| crystal | system | theory | remark | net Bader charge of the reacting Si atom at the TS [e] | net Bader charge of the reacting H atom at the TS [e] |
|---|---|---|---|---|---|
| amorphous SiO2 with 4.1 OH per nm² | reaction C4H11O3Si* + H* → Si(nBu)(OH)3 at a full inhibitor layer of butyltrihydroxysilane (bound by Si(nBu)(OH)3 + H* → SiC4H11O2* + H2O; 2.8 per nm²), 1.45 nm² cell | r2SCAN+rVV10 | one patch of a glass that a learned potential made; the saddle covers only part of the step; the slab has a lower form | 3.34 | 0.61 |